1. CoAuSn8 in C222, -3% uniaxial strain along [100], other dimensions held: DFT-PBEsol density of states within about 0.2 eV of the Fermi energy 0.389 states/eV per atom, total energy per atom referenced to zero strain 8.856 meV atom⁻¹, σ (uniaxial, tension positive) -4.221 GPa
2. HfSeTe, 2D form: DFT-PBEsol density of states within about 0.2 eV of the Fermi energy 0.243 states/eV per atom
3. TaWMo2P4 in Pmm2: PET-MAD-S 1.6 (machine-learned potential) atomic volume 14.8 Å^3/atom
4. Co4B3 in C2/c, -3% uniaxial strain along [010]: PET-OMat-S (machine-learned potential) atomic volume 8.2 Å^3/atom
5. Mn5Co4Pd in P4/m: MACE-MPA-0 (machine-learned potential) C44 121.9 GPa, Poisson's ratio (Voigt–Reuss–Hill average) 0.284, polycrystalline longitudinal elastic wave velocity v_l 5.893 km/s, aggregate shear-wave velocity V_S 3.238 km/s, Debye temperature Θ_D from the average sound velocity 461.8 K
6. K2Mn5Sn3 in I4/mmm: DFT-PBE max. atomic spin moment m_s 3.590 μB
7. Sn3Si5 in R3m, +2% biaxial strain in the (0001) plane, other dimensions held: PET-OMat-S (machine-learned potential) total energy per atom referenced to zero strain 8.982 meV atom⁻¹, mean biaxial stress (tension positive) 2.659 GPa
8. TiVS4, sheet: DFT-PBE vacuum work function 5.71 eV
9. TiGeO4 in Cmmm: rigid-ion Morse (force field) atomic volume 9.9 Å^3/atom
10. PdCo3 in R-3m: PET-OMat-S (machine-learned potential) G_H 88.11 GPa, Hill Young's modulus E_H 228.1 GPa, C11 334.6 GPa, C12 134.3 GPa, C13 96.03 GPa, C33 341.7 GPa
11. TiVSi4 in Amm2: PET-OMat-S (machine-learned potential) formation energy from the elements -0.43 eV atom⁻¹
12. Mo2V2S7Te in P3m1: PBE+D3(BJ) unit-cell parameter a 3.191 Å, length of lattice vector c 23.93 Å, theoretical density 5.081 g/cc, mean distance to the closest neighbouring atom 2.402 Å
13. RuCoNi2Si8 in Cmmm, +0.75% biaxial strain in the (001) plane: DFT-r2SCAN density of states within about 0.4 eV of the Fermi energy 0.239 states/eV per atom, total energy per atom referenced to zero strain 1.290 meV atom⁻¹, mean biaxial stress (tension positive) 2.284 GPa
14. RuRhAl2 in P4/mmm, at 12 GPa: DFT-PBEsol unit-cell parameter a 2.922 Å, length of lattice vector c 5.856 Å, theoretical density 8.566 g/cc, mean distance to the closest neighbouring atom 2.524 Å
15. HfWO5 in Pmm2, -1% biaxial strain in the (001) plane: DFT-r2SCAN atomic volume 13.9 Å^3/atom
16. HfZrO4 in P-4m2, +3.6% biaxial strain in the (001) plane, other dimensions held: DFT-PBE (remark: without LO-TO splitting) highest phonon wavenumber at q = 0 (without LO–TO splitting) 588 1/cm